DFT results

We ran r2SCAN on Sr4N2BrCl [P2/m] and found that its Cl NQCC (absolute value) is 5.19 MHz and its frequency of the uppermost Cl NQR line is 2.60 MHz. We ran r2SCAN on TiNbSi2P2 [P4mm] and found that its Nb NQCC (absolute value) is 24.7 MHz, its frequency of the uppermost Nb NQR line is 4.12 MHz, its zz component of the Si electric-field-gradient tensor in its principal axis system is -3.52 ×10²¹ V/m² and its EFG asymmetry parameter η at the Si site is 0.12. We ran r2SCAN on KHS2O7 [P2_1/c] and found that its H NQCC (absolute value) is 0.152 MHz and its frequency of the uppermost H NQR line is 0.121 MHz. We ran r2SCAN on La2MgRh4Sb3 [P-4m2] and found that its Mg NQCC (absolute value) is 2.79 MHz and its frequency of the uppermost Mg NQR line is 0.836 MHz.